Simulation summary

## the reaction Al(CH3)2* + MoOF4* → Al(CH3)2F* + MoOF3* on Mo(110)
RPBE//rev-vdW-DF2 results
remark: only an estimate, as no saddle converged
activation barrier from the separately adsorbed reactants: 0.34 eV

## *CHCHCHCCHCHC + *O → *CCHCHCCHCHC + *OH on Rh(211)
RPBE//rev-vdW-DF2 results
activation barrier from the separately adsorbed reactants: 1.64 eV